With r²SCAN, we obtain for Sr2Co(BO3)2 in C2/m a density of 4.66 g/cm³, an energy above competing phases of 20 meV/atom and a cohesive energy of 6.11 eV/atom.

Calculations on Li2ZnSiTe4 in I-42m with r²SCAN yield a lattice thermal conductivity along a at 300 K by the Boltzmann equation in r2SCAN of 6.93 W/(m K), a lattice thermal conductivity along b at 300 K by the Boltzmann equation in r2SCAN of 6.93 W/(m K), a lattice thermal conductivity along c at 300 K by the Boltzmann equation in r2SCAN of 3.26 W/(m K), a free path beyond which half of the heat is carried at 300 K by the Boltzmann equation in r2SCAN of 56.0 nm, a mean lattice thermal conductivity with one isotope of each element at 300 K by the Boltzmann equation in r2SCAN of 5.92 W/(m K) and a share of the heat-carrying phonons' scattering that is by four-phonon collisions at 300 K by the Boltzmann equation in r2SCAN of 15.7 %.

Calculations on In4Se3 in Pnnm (gap: HSE06, wavelength: 589, thickness: 500) with r2SCAN+rVV10 with independent particles and HSE06's gap, where absorption reaches 1 per μm (remark: by direct transitions alone, 0.03 eV above the indirect gap) yield a photon energy at which absorption reaches 1 per μm of 0.63 eV.

With r²SCAN, we obtain for ScNiGa2 in Cmcm a plasma energy in r2SCAN of 4.14 eV, a resistivity at 300 K of a square wire 8 nm wide in r2SCAN of 24.9 μΩ cm, a phonon-limited resistivity at 77 K by Ziman's formula in r2SCAN of 2.80 μΩ cm, a Drude lifetime of the electrons at 300 K in r2SCAN of 14.6 fs, a rise of the phonon-limited resistivity with temperature at 300 K in r2SCAN of 0.367 % per K and a ratio of the highest to the lowest resistivity by direction of 1.76.

With r²SCAN, we obtain for Cs2P2S6 in Immm a magnetic moment of 0.00 μB per atom.

With HSE06 with spin-orbit coupling where it matters, over all directions, we obtain for GaGeI in Cmcm an electron effective mass of 0.22 electron masses.

Calculations on KSbO3-type La3Ir3O11 with r²SCAN yield a formation energy of -2.21 eV per atom.

Calculations on La2In3Sn3 in Pmmm with r²SCAN yield a formation energy of -0.60 eV per atom.

Calculations on CuIn2AsS2 in I-4m2 with HSE yield a formation energy of -0.51 eV per atom.

With HSE, we obtain for In3GaO6 in R-3 a theoretical band gap of 2.99 eV.

Experimentally, NbSi2 (P6222) has a formation enthalpy of -32.1 kcal/mol (298 K). With r²SCAN, we obtain for C40 NbSi2 in P6222 a formation energy of -0.53 eV per atom.

Calculations on Ca3Ga2O6 in P21 with HSE yield a magnetic moment of 0.00 μB per atom.

With a fit to the RPA's screening (on r2SCAN's bands), we obtain for Mg2CdZnS4 in I-42m an inverse range of the screening of 1.23 Å⁻¹.

With HSE, we obtain for MgInAlS4 in I-4 a theoretical least direct gap of 3.77 eV.

With r2SCAN+rVV10, we obtain for ErAgTe2 in P3m1 (temperature: 300) a lattice thermal conductivity along c at 300 K by the Boltzmann equation in r2SCAN of 0.63 W/(m K).

Calculations on BiScO4(110) in P2/c with r2SCAN+rVV10 yield a surface energy of 1.23 J/m².